Crystal & Space group & Case & Functional & Remark & Result \\
\hline
tetragonal Mg$_4$ZnO$_5$ & I4/m & (110) slab, d$_{slab}$ = 4.7 Å & SevenNet-l3i5 (machine-learned potential) & - & E$_{surf}$ 1.60 J/m² \\
orthorhombic PtNiSi$_2$ & Pmn2$_1$ & (100) slab, d$_{slab}$ = 3.5 Å & DFT (PBEsol) & - & E$_{vac}$ − E$_F$ 4.71 eV \\
tetragonal Na$_2$Li$_4$CdCl$_8$ & I4/mmm & neutral Cl-on-Li antisite defect, 30-atom host supercell, chemical potentials taken from the elemental phases & DFT (PBE) & doubtful: the cell, or its vacuum, may be too small for this result & E$_f$ 3.88 eV \\
rhombohedral MgZnO$_2$ & R3m & (11$\bar{2}$0) slab, d$_{slab}$ = 4.9 Å & DFT-LDA & - & ionisation energy 5.76 eV \\
monoclinic YScSi$_2$O$_7$ & C2 & Si-site Al, 1 of 6 replaced & HSEsol & - & theoretical largest E$_g$ near the Fermi energy 4.935 eV; theoretical E$_{LUMO}$ − E$_{HOMO}$ 1.568 eV; total spin moment m$_s$ of the cell 1 μB; maximum spin magnetic moment on a single atom 0.624 μB \\
cubic Tc$_3$Ni & Pm$\bar{3}$m & - & DFT (PBEsol) & - & near-Fermi-level density of states (DOS, window half-width ≈ 0.4 eV) 0.873 states/eV per atom; G$_{VRH}$ 146.0 GPa; isotropic Young's modulus in the Voigt–Reuss–Hill (VRH) scheme 378.9 GPa; maximum zone-centre phonon frequency ω$_{max}$ of the modelled cell 212.8 cm⁻¹; direction-averaged Drude plasma frequency 7.652 eV; direction-averaged ρλ 5.259 10⁻¹⁶ Ω m² \\
tetragonal Hf$_3$C$_2$N & I4/mmm & - & PET-MAD-S 1.6 (machine-learned potential) & - & G$_{VRH}$ 171.5 GPa; isotropic Young's modulus in the Voigt–Reuss–Hill (VRH) scheme 409.4 GPa; C$_{11}$ 438.2 GPa; C$_{12}$ 159.2 GPa; C$_{13}$ 73.19 GPa; C$_{33}$ 516.7 GPa \\
InGa5Se3S3 & - & sheet & MACE-MPA-0 (machine-learned potential) & - & mixing enthalpy ΔH$_{mix}$ with respect to In$_2$SeS and Ga$_2$SeS in the same 2D structure 8.285 meV/atom \\